| crystal | space group | system | theory | remark | result |
|---|---|---|---|---|---|
| bare Ru(0001) | - | reaction Ru(tmm)(CO)3 → C7H5O3Ru* + H* (by C-H scission; Ru(tmm)(CO)3 = tricarbonyl(trimethylenemethane)ruthenium), 1.01 nm² cell, gas at 10 Pa | transition-state theory on optB88-vdW//r2SCAN+rVV10 | r2SCAN+rVV10 missed its lab check on sticking probabilities; the adsorbed molecule has a nearly broken bond; with estimated vibrations | Arrhenius activation energy of the surface reaction starting from the adsorbed state at 250 °C 0.56 eV; log10 of the rate constant from the adsorbed state in s⁻¹ at 250 °C 8.3 |
| gaseous LiMe⁺ | - | doublet, cation of: methyllithium | ωB97X-D3(BJ) | - | Li-C internuclear distance 2.267 Å |
| fluorine-on-oxygen substitutional defect in amorphous indium-gallium-zinc oxide (In:Ga:Zn molar ratio of 1:3:2) | - | at an O site originally bonded to Ga at 1.86 Å, Ga at 1.87 Å, Ga at 2.19 Å, In at 2.30 Å | HSE06 (relaxed in HSE06) | a learned potential made the glass; not checked against measurements; one site in one model | ΔE for filling V_O with ½F$_{2}$ (q = 0 → +1, E$_{F}$ = E$_{CBM}$, negative if favorable) -3.74 eV; ΔE for filling V_O with ½F$_{2}$ (q = +2 → +1, E$_{F}$ = E$_{CBM}$, negative if favorable) -4.42 eV |
| InGaZnO$_{4}$ quenched into the amorphous state at 270 K ps⁻¹ | - | Zn atom (bonded to 4 O; to 5 O without the defect; 3.91 Å from the defect) at an O vacancy (charge 0; the missing O was bonded to 2 In and 1 Ga; nearest metals Ga at 1.6 Å, In at 1.7 Å, In at 2.5 Å, In at 3.5 Å and In at 3.5 Å) | DFT (r2SCAN) | such values missed their lab check; a learned potential made the glass | ⁶⁷Zn quadrupole coupling constant (C_Q) 27.4 MHz; η$_{Q}$ 0.40 |
| electron-impact cracking of SiHFBrI gas to SiHFBr⁺ + I + 2e⁻ | - | - | B2GP-PLYP-D3(BJ)//ωB97X-D3(BJ) | not checked against measurements | minimum energy thermochemically required for the reaction at 0 K 11.07 eV |
| thermal ALD of NbSi$_{2}$ on Si-terminated NbSi$_{2}$(10$\bar{1}$2) using NbF$_{5}$ and then SiH$_{3}$Cl | - | doses: 10 Pa for 2 s then 100 Pa for 10 s, with 5 s purges | a mean-field microkinetic model on RPBE//rev-vdW-DF2 (worse than guessing on published processes) | this model missed its lab check; some by-products' volatility is assumed; saturation is unsure, as dense layers rebuild the surface; no growth of NbSi2; that may be false, as this functional puts deposition too far uphill | net growth per cycle of niobium at a deposition temperature of 100 °C 0.00 atoms/nm²; net growth per cycle of silicon at a deposition temperature of 100 °C 0.00 atoms/nm²; net growth per cycle of niobium at a deposition temperature of 200 °C 0.00 atoms/nm²; net growth per cycle of silicon at a deposition temperature of 200 °C 0.00 atoms/nm²; net growth per cycle of niobium at a deposition temperature of 300 °C 0.00 atoms/nm²; net growth per cycle of silicon at a deposition temperature of 300 °C 0.00 atoms/nm² |
| CoSi$_{2}$(111) (bare, Si-Co-Si termination) | - | Sn atom (in C6H18N3Sn; bonded to 3 N, and to Co and 2 Si of the surface) of reacted Sn(NMe2)4 (split into C6H18N3Sn (on Co and Si) and C2H6N (on Si)), coverage 0.91 per nm² | PBEsol ΔSCF on r2SCAN+rVV10 geometries | not checked against measurements; other products may be lower | core-level Sn 3d5/2 binding-energy shift (relative to Sn bonded to 4 N in gaseous Sn(NMe2)4, after adding the adsorbate-free surface's work function) -0.22 eV |
| 180-degree domain wall lying in (010) in ferroelectric Pca21 ZrO$_{2}$ | - | with the tetragonal pattern kept and the polar layers in register, strained across the polar axis by 0% along a and -3% along b | r2SCAN+rVV10 | - | Zr mean bond length (domain interior) 2.149 Å; avg. Zr bond length, DW region 2.167 Å; average bond distance around Zr in the transition state of domain-wall migration 2.189 Å |
| gaseous Ag(PMe3) | - | name: (trimethylphosphine)silver | r2SCAN-D4//ωB97X-D3(BJ) | not checked against measurements | IP_vert 5.33 eV; adiabatic ionization energy 5.22 eV; vertical electron affinity 0.06 eV; adiabatic electron affinity (anion is a weakly bound complex of fragments) 0.84 eV; anion VDE (anion is a weakly bound complex of fragments) 1.40 eV |
| amorphous In-Ga-Zn-O (In:Ga:Zn = 1:3:6) | - | Zn atom (bonded to 4 O; 3.84 Å from the defect) at interstitial H (charge -1; as a hydroxyl; nearest metals Zn at 2.3 Å, Zn at 2.4 Å, Ga at 2.4 Å, Zn at 2.7 Å and Zn at 2.9 Å) | HSE06 on r2SCAN geometries | such values missed their lab check; a learned potential made the glass; metals trap two of the electrons, and in HSE06 such forms are almost never as stable as charge +1; the sign means little, as η is near 1 | ⁶⁷Zn quadrupole coupling constant (C_Q) -29.5 MHz |
| amorphous Al$_{2}$O$_{3}$ with 7.2 OH per 100 Å² of surface | - | reaction Mo(MeCp)(CO)2(NO) → Mo(MeCp)(CO)(NO)* + CO (Mo(MeCp)(CO)2(NO) = dicarbonyl(methylcyclopentadienyl)(nitrosyl)molybdenum) at a full inhibitor layer of acetylacetone (enol) (bound by Hacac + OH* → C5H7O2* + H2O; 3.6 per nm²), 1.11 nm² cell | r2SCAN+rVV10 | a surface atom is drawn up, over an unknown barrier; an unconfirmed saddle; one patch of a glass that a learned potential made; the slab has a lower form | d(Mo–O) of the reacting pair at the TS 2.24 Å; d(Mo–C) of the reacting pair at the TS 2.50 Å |
| bare amorphous HfO2 | - | reaction Hf* + 2 BCl3(g) → [2 B in Hf's place, with 2 Cl adsorbed]* + HfCl4(g) at a top Hf atom (originally bonded to 5 O), 1.19 nm² cell | ωB97M-V//r2SCAN+rVV10 | not checked against measurements; one patch of a glass that a learned potential made | ΔE$_{rxn}$ of the conversion -4.45 eV |
| HfSiO$_{4}$ on (001) silicon | - | Si atom (bonded to 3 Si at 2.37 to 2.42 Å; 0.0 Å from the defect's centre; 0.2 Å into the Si from the interface) at a Si dangling bond (backed by three Si) (charge -1; 0.2 Å into the Si from the interface) in a stack | hybrid DFT (HSE06) | one small model of the interface | net charge on Si from ground-state IAO population analysis -0.30 e |
| Mo(110)-(2×1) with 0.5 ML of O in threefold hollow sites | - | Si atom (in Cl4Si2; bonded to 2 Cl and Si, and to O of the surface; one of 2 alike) of reacted Si2Cl6 (split into Cl4Si2 (on O) and 2 × Cl (on Mo)), coverage 0.89 per nm² | RPBE ΔSCF on r2SCAN+rVV10 geometries | its lab check passed, but had no case like this; other products may be lower | Si 2p3/2 binding energy (referenced to the Fermi level, calibrated to one measured line) 102.44 eV |
| Rh | Fm-3m | Ti on Rh's site at the 1/2⟨110⟩ 60° dislocation, Burgers vector 1/2⟨110⟩, line along ⟨110⟩, glide plane (111), one defect per 8.0 Å of line | RPBE on PBEsol geometries | the same calculation in r2SCAN missed its lab check in other metals | dislocation binding energy E$_{b}$ (E$_{b}$ > 0 means attraction) 0.25 eV |
| otherwise hydrogen-saturated 2×1 silicon (001) surface | - | band of the bend of GeH bonded to Ge and two Si (2 modes per cell) at the reacting site after the step SiH3CH3(g) → SiH2CH3* + H* (at the two atoms of one dimer (bare Ge and bare Ge)), 2.4 nm² cell | r2SCAN+rVV10 | not checked against measurements; this method's intensities are noisy on Si and Ge, and weak ones by twofold or more; the product may have lower forms | surface-normal component of the infrared intensity per cell 0.6 km/mol |
| single Pb atom on freestanding 1H-MoS$_{2}$ monolayer with one S vacancy in the top S layer | - | - | r2SCAN+rVV10 | this method missed its lab check | binding energy at the most stable site, relative to the free atom (positive = bound) 3.39 eV; transition-state energy relative to the isolated atom, for passage through the sheet 4.56 eV; energy at the most stable site relative to bulk Pb -0.29 eV; transition-state energy for passing through the sheet, relative to bulk Pb 7.66 eV; most favorable site energy, adatom on the perfect sheet as reference -2.27 eV; E$_{TS}$ for penetration vs. adatom on the pristine sheet 5.67 eV |
| wurtzite BeO | P6$_{3}$mc | As atom occupying a Be lattice site | hybrid DFT (HSE06) | - | highest stable charge q 3 e; lowest stable charge state -5 e |
| amorphous TiO$_{2}$ with 4.1 OH per 100 Å² of surface | - | reaction MoCl5 → MoCl4* + Cl* at a full inhibitor layer of acetic acid (bound by AcOH + OH* → C2H3O2* + H2O; 4.1 per nm²), 1.46 nm² cell, gas at 10 Pa | transition-state theory on r2SCAN+rVV10 | not checked against measurements; one patch of a glass that a learned potential made; the product can fall back, so it assumes a further step that takes 1 s; with estimated vibrations | base-10 logarithm of the per-site net rate in s⁻¹ at 250 °C, assuming no competing reactions -8.0; base-10 logarithm of the per-site net rate in s⁻¹ at 400 °C, assuming no competing reactions -9.4; base-10 logarithm of the per-site net rate in s⁻¹ at 550 °C, assuming no competing reactions -10.2 |
| amorphous SiO2 with 4.1 OH per nm² | - | C atom (in C12H31MoN4; bonded to 3 H and N; one of 4 alike) of reacted Mo(NtBu)2(NMe2)2 (turned into C12H31MoN4 (with H from the slab, on O)), coverage 0.34 per nm² | r2SCAN ΔSCF on r2SCAN+rVV10 geometries | not checked against measurements; one small patch, and a learned potential made the glass; the surface is metastable, as it has a lower form; other products may be lower | core-level C 1s binding-energy shift (relative to C bonded to 3 H and N in gaseous Mo(NtBu)2(NMe2)2) -0.04 eV; initial-state part of the C 1s shift (relative to C bonded to 3 H and N in gaseous Mo(NtBu)2(NMe2)2) 0.49 eV; final-state (screening) part of the C 1s shift (relative to C bonded to 3 H and N in gaseous Mo(NtBu)2(NMe2)2) -0.53 eV |
| intermediate of the gas-phase ligand exchange Rh(CH2CHCHCH2)Cp + AlH3 → RhH(CH2CHCHCH2) + AlH2Cp | - | singlet, with both the old and the new bonds | ωB97X-D3(BJ) | - | r(Al–C) for the bond made in the reaction 2.04 Å; Al-C Mayer bond order (bond formed by the reaction) 1.01 |
| a regular O atom near the interface of amorphous Al2O3 on amorphous InGa3Zn2O8 | - | 6.3 Å into the amorphous InGa3Zn2O8 from interface 1, total charge +1, reaction: O-H → H on another O, sought towards the channel's middle | DFT (r2SCAN) | one path at one site in one model; not checked against measurements | forward energy barrier 0.73 eV; barrier height for the reverse reaction 0.54 eV; E$_{FS}$ − E$_{IS}$ 0.19 eV |
| gas-phase dissociation SiMe2Ph⁻ → SiMePh⁻ + CH3 | - | - | ωB97M-V//ωB97X-D3(BJ) | not checked against measurements | dissociation energy D_0 2.99 eV |
| interstitial O in a heterostructure of monoclinic HfO$_{2}$(001) between TaC(001) electrodes | - | 2.6 Å from the electrode's outer plane at interface 1, 7.5×10¹³ per cm² | LAK | one site in one model; the defect moves or rebonds away from this site | ΔN$_{Bader}$ of the electrode due to the defect (positive for electrons gained) -0.94; Bader charge of the O atom -1.29 e |
| W_Pt in Pt(111) (site depth 2.3 Å) | - | - | r2SCAN+rVV10 on rescaled rev-vdW-DF2 geometries | the same calculation in rev-vdW-DF2 missed its lab check on pure metals; reference state: run without spin, though it may be magnetic | ΔE$_{seg}$ (this site minus the equivalent site at 4.6 Å depth) -0.18 eV |
| one yttrium atom on an unsupported, defect-free hexagonal bilayer of SiO$_{2}$ | - | - | RPBE on r2SCAN+rVV10 geometries | the same calculation in r2SCAN+rVV10 missed its lab check | binding energy at the most stable site, relative to the free atom (positive = bound) 0.84 eV |
| previously adsorbate-free (110) face of GaAs loaded with 4.4 HF per square nanometer | - | reaction HF(g) → HF(surface, split or whole), 1.35 nm² cell | rev-vdW-DF2//r2SCAN+rVV10 | r2SCAN+rVV10 missed its lab check on metals | mean energy change of the reaction on going from zero to this coverage -0.88 eV; mean energy change of the reaction on going from 2.2 nm⁻² to this coverage -0.92 eV |
| amorphous In-Ga-Zn oxide (In:Ga:Zn = 1:2:1) | - | Ga atom (bonded to 5 O at 1.82 to 2.14 Å), defect-free, quenched sample 3 | r2SCAN with semicore states | such values missed their lab check; a learned potential made the glass | C_Q(⁷¹Ga) -28.1 MHz |
| WF$_{3}$(a) → WF$_{2}$(a) + F(a) on the W(110) facet | - | - | rev-vdW-DF2 | this method puts whole depositions too far uphill | reaction energy for separately adsorbed reactants and products -0.03 eV |
| c-In$_{2}$O$_{3}$ | - | Ge-C pair (Ge$_{\mathrm{In}}$–C$_{\mathrm{O}}$), charge +3, C1 symmetry, local vibrational mode: the highest of 4, mainly a stretch of O-C | DFT (r2SCAN) | - | mode kinetic energy fraction on the defect C 0.67; fraction of the mode's kinetic energy on one O atom 1.28 Å from the defect C atom 0.32; angular deviation from ⟨111⟩ of the motion of the carbon atom in the defect 19 deg |
| TiN(111) with a complete O monolayer at the would-be N positions and 1/3 ML of H bound to O | - | C atom (in C5H14AlO; bonded to 3 H and Al; one of 2 alike) of reacted AlMe2(OiPr) (turned into C5H14AlO (with H from the slab, on O)), coverage 1.08 per nm² | r2SCAN on r2SCAN+rVV10 geometries | an idealized termination; other products may be lower | ground-state Bader charge of C -0.73 e; max–min spread in initial-state C 1s chemical shifts among like atoms 0.07 eV |
| Ti-doped m-ZrO$_{2}$ (P21/c), 12.5 cat% Ti | - | clamped to the polar phase's (111) plane at +2% biaxial strain, in its own lowest orientation, one quasi-random Zr28Ti4O64 cell | DFT (PBEsol) | not checked against measurements | shortest lattice parameter of the pseudocubic cell 4.920 Å; second-longest pseudocubic lattice parameter 5.100 Å; largest pseudocubic lattice parameter 5.294 Å |